When bilayer MoSSe with the S–S interface (Se–Mo–S/S–Mo–Se) and AbA BcB stacking (at -4% biaxial strain, sites lettered from the bottom, anions in capitals) is calculated with optB86b-vdW (remark: not checked against measurements), the electrostatic potential step (vacuum above minus below) is -59.7 mV, the interlayer shear mode of rigid layers is 19.0 cm-1, the interlayer breathing mode of rigid layers is 31.7 cm-1, the splitting of the top two valence bands at K is 60 meV and the mean electrostatic potential at the upper layer's atoms minus the lower's is -57.3 mV. When a bilayer of GaSe-type GaInS2 (S-Ga-In-S from the bottom) on PtSe2 in AbC CbbC stacking (sites lettered from the bottom, anions in capitals, strained to a common lattice) is calculated with HSE06-D3(BJ) on r²SCAN+rVV10 geometries (remark: not checked against measurements), the electrostatic potential step (vacuum above minus below) is -381.0 mV. We ran rev-vdW-DF2 on a bilayer of GaSe-type Ga2SSe (S-Ga-Ga-Se from the bottom) on PtSe2 midway between AbC AbbA and AbC BccB stacking (sites lettered from the bottom, anions in capitals, strained to a common lattice) (remark: not checked against measurements) and found that its electrostatic potential step (vacuum above minus below) is 352.3 mV. When a bilayer of GaSe-type Ga2SSe (Se-Ga-Ga-S from the bottom) on GaSe in AbbA BccB stacking (sites lettered from the bottom, anions in capitals, strained to a common lattice) is calculated with HSE06-D3(BJ) on r²SCAN+rVV10 geometries (remark: not checked against measurements), the electrostatic potential step (vacuum above minus below) is -232.5 mV.